First-principles data

## gaseous SnHF, name: fluorohydridotin
CCSD(T)//ωB97X-D3(BJ) results
remark: not checked against measurements
vertical IE: 9.61 eV
adiabatic IE: 9.43 eV
EA_vert: 1.05 eV
adiabatic electron affinity (AEA): 1.14 eV
vertical detachment energy (VDE) of the anion: 1.19 eV

## gaseous c-C2H4O, name: ethylene oxide
PBE0-D3(BJ)//ωB97X-D3(BJ) results
vertical IE: 10.51 eV
adiabatic IE: 10.32 eV